{"compound": "SnTaO4", "space_group": "C2/c", "method": "r2SCAN", "decomposition energy ΔE_d (compound minus competing phases) [meV per atom]": 3}